Computed values

Sr3MoO6 [P21/c] (+1% biaxial strain in the (100) plane) was studied in GGA-PBEsol, where its E_strain equals 1.264 meV atom⁻¹ and its average in-plane stress (σxx + σyy)/2 (tensile > 0) equals 1.565 GPa.

Within rev-vdW-DF2, Ge1 O5 Sc2 Sn1 [P3m1] (remark: doubtful: the gap is so narrow that the bands may be inverted) is found to have an electron effective mass of 0.21 m_0.